Within DFT (LDA), a sheet of Hf2ZrS6 (C2/m) (1 layer) is found to have an orientationally averaged effective hole mass (harmonic average) of 0.224 m_e. Within DFT-PBE, ScIn3O6 (R3) (remark: doubtful) is found to have an orientationally averaged effective hole mass (harmonic average) of 1.995 m_e. Within DFT-PBE, Be3ZnS2Te2 (R3m) is found to have an orientationally averaged effective hole mass (harmonic average) of 0.352 m_e, an arithmetic mean of the Voigt and Reuss shear moduli of 41.02 GPa, a modulus of elasticity (Hill average) of 101.8 GPa, an elastic tensor component C11 of 124.1 GPa and an elastic tensor component C12 of 39.16 GPa. CsKAgInCl6 (F-43m) was studied in DFT-PBE (remark: doubtful), where its orientationally averaged effective hole mass (harmonic average) equals 0.629 m_e. Within PBEsol+D3(BJ), InGa2N3 (Cm) is found to have an orientationally averaged effective hole mass (harmonic average) of 0.289 m_e. Within DFT-PBE, ordered CsPbI2.5Br0.5 (I4/mmm) is found to have an orientationally averaged effective hole mass (harmonic average) of 0.160 m_e, an arithmetic mean of the Voigt and Reuss shear moduli of 6.81 GPa, a modulus of elasticity (Hill average) of 17.80 GPa, a frequency of the highest optical mode at Γ in the computed cell of 126.1 1/cm, a VRH Poisson's ratio of 0.306 and a vL (polycrystal) of 2.312 km/s. Within DFT-PBEsol, InAlS3 (Cc) (remark: doubtful) is found to have an orientationally averaged effective hole mass (harmonic average) of 0.879 m_e. Pb3Sn3S3TeSe2 (Cm) was studied in r2SCAN+rVV10 (remark: doubtful), where its orientationally averaged effective hole mass (harmonic average) equals 0.145 m_e.